Calculated properties

| Compound | Space group | System | Functional | Remark | Result |
|---|---|---|---|---|---|
| amorphous SiO2 with 4.1 OH per nm² | - | bis(cyclopentadienyl)dimethylhafnium adsorbed on a full inhibitor layer of (dimethylamino)trimethylsilane (bound by SiMe3(NMe2) + H* → SiC3H9* + C2H7N; 2.8 per nm²), less one molecule per cell,, 1.45 nm² cell | rev-vdW-DF2//r2SCAN+rVV10 | not checked against measurements; one patch of a glass that a learned potential made; the slab has a lower form | molecular adsorption energy (negative if bound) -0.70 eV |
| yttrium and tantalum co-doped ZrO₂, monoclinic P21/c polymorph, 6.25% and 6.25% of cation sites respectively | - | coherent with the (001) plane of the polar phase at 0% biaxial strain, in its own most stable orientation, one SQS supercell (Zr₂₈Y₂Ta₂O₆₄) | r2SCAN | not checked against measurements | shortest edge of the pseudocubic cell 5.080 Å; middle edge of the pseudocubic cell 5.290 Å; longest edge of the pseudocubic cell 5.311 Å |
| the gas-phase dissociation Ta(SiCl3)Cl4⁻ (rearranged) → TaCl4⁻ + SiCl3 | - | - | ωB97M-V//ωB97X-D3(BJ) | not checked against measurements; a ground state's spin is unsure | dissociation energy at 0 K 3.07 eV |
| SnSe₂ (top)/GaSe (bottom) bilayer with antiparallel alignment and AbbA CbA stacking | - | stacking notation starts at the bottom, capitals mark anions, common in-plane lattice imposed on the layers | optB86b-vdW | not checked against measurements; sensitive to the choice of valence shells | energy relative to AbbA BaC stacking -8.63 meV per unit cell; interlayer spacing between the facing atomic planes 3.072 Å |
| H loss from cyclo[C(CH₂CH₂)CH(O)CHCHCHCH]* to the surface, giving cyclo[C(CH₂CH)CH(O)CHCHCHCH]* + H*, on Ru(101̄1) | - | - | harmonic transition-state theory on optB88-vdW//rev-vdW-DF2 | the same calculation in rev-vdW-DF2 missed its lab check on barriers | log10 of the forward rate constant in s⁻¹ (200 °C) 10.7; log10 of the forward rate constant in s⁻¹ (300 °C) 11.2; log10 of the forward rate constant in s⁻¹ (400 °C) 11.5; log10 of the backward rate constant in s⁻¹ (300 °C, per site at unit coverages) 7.5 |
| adsorbate-free InP(001) in the 2×4 mixed-dimer structure | - | neutral Si atom on P's site, periodic surface cell, 2.77 nm² | r2SCAN+rVV10 | a carrier lies partly on the slab's underside | Bader charge of the Si atom (in the top atomic layer) -0.34 e; Bader charge of the Si atom (in the third atomic layer) -0.49 e; Bader charge of the Si atom (in the fifth atomic layer) -0.42 e; Bader charge of the Si atom (in the seventh atomic layer) -0.43 e |
| unsupported 4-cation-layer Hf₀.₅Zr₀.₅O₂ (001) slab cleaved from the monoclinic P21/c phase | - | alternating Hf/Zr planes, optimized in-plane lattice constants, areas from the as-cut cell, no adsorbates | r2SCAN on r2SCAN+rVV10 geometries | not checked against measurements | energy of the crystal that it was cut from relative to the bulk monoclinic (P21/c) phase 0.3 meV per cation |
| 3C-carborundum | - | Ca(C) center, charge state +3, 1 unpaired electron, off-center Ca, free-carrier scattering neglected, defect concentration 1×10²⁰ cm⁻³ | r2SCAN + T-matrix and Boltzmann transport | this method missed its lab check on dopants that give free carriers; the defect's scattering is probably a little low; leaves out scattering by the defect's spin or reorientation | mean phonon-defect scattering rate (2 THz) 0.91 ns⁻¹; mean phonon-defect scattering rate (3 THz) 29 ns⁻¹; mean phonon-defect scattering rate (4 THz) 110 ns⁻¹; mean phonon-defect scattering rate (6 THz) 150 ns⁻¹; mean phonon-defect scattering rate (8 THz) 200 ns⁻¹; mean phonon-defect scattering rate (12 THz) 190 ns⁻¹ |
| hydroxylated m-ZrO₂(1̄11) with 4.5 bridging OH/nm² | - | bis(ethylcyclopentadienyl)ruthenium adsorbed on a full inhibitor layer of acetic acid (bound by AcOH + OH* → C2H3O2* + H2O; 4.5 per nm²), A = 1.33 nm², P = 10 Pa | transition-state theory on optB88-vdW//r2SCAN+rVV10 | not checked against measurements; with estimated vibrations | log10 of the equilibrium fractional coverage by the intact molecule, ignoring reactions (250 °C) -4.2 |
| gaseous V(OiPr)3⁺ | - | cation of: triisopropoxovanadium | ωB97M-V//ωB97X-D3(BJ) | - | ground-state spin multiplicity 2 |
| bare AlN(10-10) | - | C atom (in C2H6Al; bonded to 3 H and Al) of reacted AlMe3 (split into C2H6Al (on Al and N) and CH3 (on Al)), coverage 1.08 per nm² | r2SCAN+rVV10 | other products may be lower | shortest bond length C-H 1.09 Å; longest bond length C-H 1.10 Å; bond length C-Al 1.95 Å; height above the adsorbate-free surface's top heavy atom 2.9 Å |
| BN | F-43m | interstitial Mg, charge +2, no free-carrier scattering | r2SCAN + T-matrix and Boltzmann transport | this method missed its lab check on dopants that give free carriers; the defect's scattering is probably a little low | threshold defect concentration (lowering the lattice thermal conductivity at 300 K by 10%) 2.7e+18 cm⁻³; threshold defect concentration (lowering the lattice thermal conductivity at 300 K by 50%) 4.3e+19 cm⁻³ |
| indium monophosphide (InP) | - | Mg(In) center, 1E20 defects/cc, defect charge -1, free-carrier scattering off | HSE06 (partly with r2SCAN force constants) + T-matrix and Boltzmann transport | the same calculation in r2SCAN missed its lab check on dopants that give free carriers; the change in the bonds probably reaches beyond the atoms calculated | mean phonon-defect scattering rate from the mass change alone (0.5 THz) 0.027 ns⁻¹; mean phonon-defect scattering rate from the mass change alone (1 THz) 0.48 ns⁻¹; mean phonon-defect scattering rate from the mass change alone (1.5 THz) 2.9 ns⁻¹; mean phonon-defect scattering rate from the mass change alone (2 THz) 13 ns⁻¹; mean phonon-defect scattering rate from the mass change alone (3 THz) 73 ns⁻¹ |
| wz-Al₀.₈₃Sc₀.₁₇N with a cation-site La concentration of 12.5% | - | stress-free, Al₃₄Sc₈La₆N₄₈ SQS supercell, one configuration | HSE06 | not checked against measurements | lattice constant a 3.298 Å; lattice constant c 5.128 Å |
| gas-phase dissociative ionization e⁻ + MoO2Cl2(NHMe2) → MoO2Cl(NHMe2) + Cl⁺ + 2 e⁻ | - | - | B2GP-PLYP-D3(BJ)//ωB97X-D3(BJ) | not checked against measurements | thermochemical threshold energy at 0 K 16.47 eV |
| gas-phase dissociative ionization e⁻ + AlEtCl → AlEt⁺ + Cl + 2 e⁻ | - | - | r2SCAN-D4//ωB97X-D3(BJ) | not checked against measurements | thermochemical threshold energy at 0 K 11.26 eV |